DFT results

Cu8Ni4Y [C2/m], neutral vacancy on the Cu sublattice (V_Cu) (10-fold site), 26-atom supercell, elemental reference states by hybrid DFT (HSE06) (remark: doubtful: it includes the strain energy of another functional's geometry) => ΔEf 1.17 eV
Mo2TaTi [P4mm], neutral H interstitial (H_i), 32-atom supercell, elemental reference states by PET-MAD-S 1.6 (machine-learned potential) => ΔEf -0.58 eV